Calculated properties

compound & system & functional & remark & log10 of the forward rate constant in s⁻¹ (200 °C) & log10 of the forward rate constant in s⁻¹ (300 °C) & log10 of the forward rate constant in s⁻¹ (400 °C) \\
\hline
decomposition of surface-bound MoO2F2 to surface-bound MoOF2 and O on Mo(110) with 10.7 coadsorbed Si atoms per nm² & in-plane cell area 1.12 nm² & harmonic transition-state theory on optB88-vdW//rev-vdW-DF2 & the same calculation in rev-vdW-DF2 missed its lab check on clean surfaces' barriers; the surface itself rearranges; an adsorbed state may be short-lived; the barrier may be too high, as the path starts above the reactants' lowest state; may be too fast, as any rise to the separated fragments isn't counted & 1.2 & 3.3 & 4.8 \\
*Ir(CH2CHCH2)3 → *Ir(CH2CHCH2)2(CH2CHCH) + *H on CH2CHCH2*-precovered Ir(111), 3.1 CH2CHCH2* nm⁻² & in-plane cell area 1.61 nm² & harmonic transition-state theory on rev-vdW-DF2 & this method missed its lab check on clean surfaces' barriers; the barrier may be far too high, as the path may not begin at the reactant's lowest pose; may be too fast, as any rise to the separated fragments isn't counted & 8.1 & 9.0 & 9.6 \\